First-principles data

With DFT-HSE06, we obtain for a Rb2TlBr3(001) slab (Immm) (14.3 Å film) a computed smallest direct gap of 4.588 eV. With DFT-HSE06, we obtain for the (100) surface of BaSr2O3 (Immm) (7.4 Å film) a computed smallest direct gap of 2.834 eV. Calculations on a (100)-oriented slab of BeTl2SiTe4 (about 8 Å thick (on the ordered crystal's own axes)) with HISS yield a computed smallest direct gap of 1.296 eV. Calculations on a Ga2O3(010) slab (Pbcn) (7.5 Å film) with DFT-HSE06 yield a computed smallest direct gap of 2.651 eV. Experimentally, bulk Ga2O3 (β, C2/m) has a smallest direct gap of 4.9 eV (ARPES).